## molybdenum hemicarbide (Mo2C) (Pbcn, orthorhombic), interstitial Ti (Ti(i)) diffusion, lattice constants a < c < b
PBEsol on r2SCAN geometries results
remark: not checked against measurements
migration barrier (along [001]): 1.03 eV
migration barrier (in all three dimensions): 1.28 eV
solution energy at the highest saddle (against bulk Ti): 5.16 eV

## F_i near the a-HfO2/a-InGaZn4O7 interface, 1.9 Å into the amorphous InGaZn4O7 from interface 1, bonded to 2 Zn at charge -1
HSE06 results
remark: one site in one model; the defect moves or rebonds away from this site
net spin moment (charge state -1): 0.00 μB
length of the F atom's shortest bond, to Zn (charge state -1): 2.002 Å
intrinsic atomic orbital (IAO) charge of the F atom (charge state -1): -0.76 e

## the reaction SiH2I2* → SiHI2* + H* on Si-terminated CoSi2(111) precovered with 0.7 iPr-dad per nm², 1.49 nm² cell, iPr-dad: 1,4-diisopropyl-1,4-diazabutadiene
harmonic transition-state theory on r2SCAN+rVV10//rev-vdW-DF2 results
remark: the same calculation in rev-vdW-DF2 missed its lab check on clean surfaces' barriers; the saddle is mainly another motion than the bond's breaking
log10 of the forward rate constant in s⁻¹ (200 °C): 9.7
log10 of the forward rate constant in s⁻¹ (300 °C): 10.1
log10 of the forward rate constant in s⁻¹ (400 °C): 10.4
log10 of the backward rate constant in s⁻¹ (300 °C, per site at unit coverages): -3.8
log10 of the reaction probability per collision from the gas (300 °C, if the layer doesn't block it): -1.3

## surface step cyclo-CH2CH2CH2CH2CH2* → cyclo-CH2CH2CH2CH2CH* + H* on θ-CuAl2(101) (Al/Cu termination)
RPBE//rev-vdW-DF2 results
remark: not checked against measurements
reaction energy (each species adsorbed separately): 0.50 eV

## outward N diffusion at NbSi2(10-12) (Si-terminated), N_sub → N_ads at 1.0 atoms nm⁻², minimum-energy sites, subsurface site taken within the first 2.15 Å
BEEF-vdW on rescaled rev-vdW-DF2 geometries results
remark: not checked against measurements
overall barrier (without zero-point energy): 0.48 eV

## gaseous IrHF, name: fluorohydridoiridium
G0W0@ωB97X-D3(BJ)//ωB97X-D3(BJ) results
remark: not checked against measurements; a ground state's spin is unsure
binding energy of occupied level 1 (counted from the highest, with levels of like energy grouped): 9.4 eV
binding energy of occupied level 2 (counted from the highest, with levels of like energy grouped): 9.8 eV
binding energy of occupied level 3 (counted from the highest, with levels of like energy grouped): 9.8 eV
binding energy of occupied level 4 (counted from the highest, with levels of like energy grouped): 10.4 eV
binding energy of occupied level 5 (counted from the highest, with levels of like energy grouped): 10.6 eV
binding energy of occupied level 6 (counted from the highest, with levels of like energy grouped): 13.4 eV

## zinc-blende cadmium(II) telluride (F-43m, cubic), Hf atom occupying a Cd lattice site
HSE06 results
remark: spin-orbit coupling matters here, and is left out; less sure for a partly filled d or f shell
transition level above valence band (+2/+1): 1.18 eV
transition level below conduction band (+2/+1): 0.40 eV

## 4H-carborundum, W atom occupying a C lattice site, 4H, C(h) site, q = +2, W off-site in an interstitial-vacancy-like geometry
r2SCAN results
on-site force constant of W (softest direction): 23.4 eV/Å²
on-site force constant of W (intermediate direction): 38.7 eV/Å²
on-site force constant of W (stiffest direction): 40.6 eV/Å²

## reactant complex (RC) for the abstraction Ga(C2H5)3(g) + Cl(g) → Ga(CH3CH)(C2H5)2(g) + HCl(g), multiplicity: doublet
PW6B95-D3(BJ)//ωB97X-D3(BJ) results
remark: not checked against measurements
enthalpy at 298 K relative to the separated reactants: -214.6 kJ/mol

## amorphous In-Ga-Zn oxide (In:Ga:Zn = 1:1:4), Zn atom (neighbours O at 1.94, 1.95 and 2.04 Å; H at 1.71 Å; nearest metal Ga at 2.76 Å; 1.71 Å from the defect) at an O vacancy holding one H (charge 0; as H on metal; the missing O was bonded to 1 In and 2 Zn; nearest metals Zn at 1.8 Å, Zn at 1.9 Å, In at 2.5 Å, Zn at 2.8 Å and In at 3.0 Å)
r2SCAN results
remark: a learned potential made the glass; this form is never the stable one in HSE06
net s spin on the atom (in its PAW sphere): 0.003 electrons
net p spin on the atom (in its PAW sphere): 0.005 electrons
net d spin on the atom (in its PAW sphere): 0.007 electrons

## gas-phase ligand-exchange reaction RhF6 + SiCl4 → RhClF5 + SiCl3F
ωB97X-D3(BJ) results
transition-state entropy at 298 K and 1 bar (relative to the separated reactants, quartet path, step 1 of 2): -147.5 J/(mol K)
zero-point contribution to the transition-state enthalpy (relative to the separated reactants, quartet path, step 1 of 2): 1.2 kJ/mol

## rutile tin(IV) oxide (P42/mnm, tetragonal), Mg interstitial defect, +2 charge state, excluding phonon scattering by free carriers, isotropic average
PBEsol (partly with r2SCAN force constants) + T-matrix and Boltzmann transport results
remark: the same calculation in r2SCAN missed its lab check on dopants that give free carriers; the defect's scattering is probably a little low
threshold defect concentration (lowering the lattice thermal conductivity at 300 K by 10%): 2.1e+19 cm⁻³
threshold defect concentration (lowering the lattice thermal conductivity at 300 K by 50%): 3e+20 cm⁻³

## amorphous Si3N4 surface with 4.3 F/nm² and 4.3 NH/nm², etch step (*N)2(*NH)SiF + HF(g) + H2O(g) → (*N)(*NH)SiF2 + *NH + H2O(g) (HF breaking the Si-N back bond (to *N), with H2O as the proton's relay), fourfold-coordinated Si, initially 1.59 Å from F and 1.69/1.80/1.84 Å from its N neighbors, 1.80 Å bond dissociates, 1.16 nm² simulation cell
r2SCAN+rVV10 results
remark: a ligand bridges two atoms, which the equation doesn't show; its edge-sharing tetrahedra may be unusually reactive; one patch of a glass that a learned potential made; one site of one small amorphous model; the surface is metastable, as it has a lower form
length of the new Si-F bond in the product: 1.64 Å
length of the new N-H bond in the product: 1.02 Å

## gas-phase dissociative ionization e⁻ + BCpMe2 → BMe2 + Cp⁺ + 2 e⁻
CCSD(T)//ωB97X-D3(BJ) results
remark: not checked against measurements
thermochemical threshold energy at 0 K: 12.10 eV

## Ru(0001) with 1.0 I per nm² on its terrace, etch step *RuI + *I → RuI2(g) (the Ru is an adatom, and takes I from the terrace), 1.01 nm² cell
r2SCAN+rVV10 results
remark: not checked against measurements; the initial surface has a lower form
reaction energy (to the adsorbed products, before desorption): 0.11 eV

## Mg at the [1-10]-tilt Σ3 (112) coherent twin boundary in body-centered cubic W, boundary loaded with 1.36 solute atoms per nm²
PBEsol results
remark: the same calculation in r2SCAN missed its lab check
segregation energy from its most stable site in bulk W (negative if bound) (most stable site): -0.04 eV

## acetylacetone (enol) adsorbed on AlN(0001), with OH on three in four of the top Al atoms and H2O on the rest, adsorbed as the whole molecule, 1.00 per square nanometre
r2SCAN+rVV10 results
remark: the slab has an unscreened polarization field; the surface is metastable, as it has a lower form
deformation energy of the surface: 0.07 eV
deformation energy of the adsorbate: 0.01 eV
interaction energy of the deformed adsorbate and surface: -0.75 eV
nonlocal dispersion term of the adsorption energy: -0.35 eV

## the reaction CH3CH2OH* → CH3CH2O* + H* on Rh(111) precovered with 1.9 (MeCp) per nm², 1.57 nm² cell
harmonic transition-state theory on optB88-vdW//rev-vdW-DF2 results
remark: the same calculation in rev-vdW-DF2 missed its lab check on clean surfaces' barriers; any barrier to entering the layer is left out
log10 of the reaction probability per collision from the gas (300 °C, if the layer doesn't block it): -1.6

## amorphous Ga2O3, Ga atom (bonded to 4 O; 3.12 Å from the defect) at an O vacancy (charge 0; the missing O was bonded to 3 Ga; nearest metals Ga at 1.4 Å, Ga at 1.6 Å, Ga at 2.3 Å, Ga at 3.1 Å and Ga at 3.6 Å)
HSE06 on r2SCAN geometries results
remark: such values missed their lab check; a learned potential made the glass
quadrupole coupling C_Q of ⁷¹Ga: -14.9 MHz

## aqueous conversion of [WF(OH)4(H2O)]⁻ (octahedral, triplet) to [WOF(OH)2]⁻ (square planar, singlet), liquid water as the balancing species
ωB97M-V/SMD//B3LYP-D4 with no outer waters results
remark: not checked against measurements
standard Gibbs energy change at 25 °C: 6.9 kJ/mol

## uptake of one C3H6O3 by aqueous [WO3(OH)]⁻ to form [WO2(C3H4O3)(OH)(H2O)]⁻, ligand, in any protonation state: L-lactate
ωB97M-V/SMD//B3LYP-D4 with 12 explicit outer waters plus a DLPNO-CCSD(T) correction found without them results
remark: not checked against measurements, and ωB97M-V/SMD's mean absolute error on binding constants is 2.5 log units
log10 of the equilibrium constant at 25 °C: 9.0

## aluminum-doped tetragonal Hf0.75Zr0.25O2 (space group P42/nmc) with Al on 6.25% of its cation sites and compensating vacancies on 1.56% of its O sites, fully relaxed, single Hf23Zr7Al2O63 SQS
r2SCAN+rVV10 results
remark: not checked against measurements; the tetragonal cell is distorted, and is tetragonal only on average; the cell is held, and may deform if free
mean optical permittivity: 4.71

## H-covered Ge(111), neutral S atom on Ge's site, 1.25 nm² cell
r2SCAN+rVV10 results
mean length of the S atom's bonds to the host (in the eighth atomic layer): 2.38 Å
mean length of the S atom's bonds to the host (in the top atomic layer, without that site's H): 2.41 Å

## an O vacancy near the interface of Hf0.5Zr0.5O2/SiO2 on Si(001), 3.6 Å into the amorphous Hf0.5Zr0.5O2 from interface 2, the first interface of SiO2 with Hf0.5Zr0.5O2, at a site bonded to 1 Hf + 3 Zr
TASK results
remark: one site in one model; shallow levels aren't counted; the defect moves or rebonds away from this site; a lower structure may be missing
stable charge with the Fermi level at the VBM of Si: 2 e
stable charge with the Fermi level at the CBM of Si: 0.00 e